First-principles data

## slab model of the orthorhombic Pca21 HfO2 (111) surface (free-standing, 5 cation layers), polar axis c, with 2 × (O replaced by 2 F) on each face per 45 Å² cell
r2SCAN+rVV10 results
remark: not checked against measurements
mean d(M–F_3c) at the P⁺ surface: 2.30 Å
mean QTAIM charge of F with 3 nearest-neighbour cations at the polarisation's positive face: -0.77 e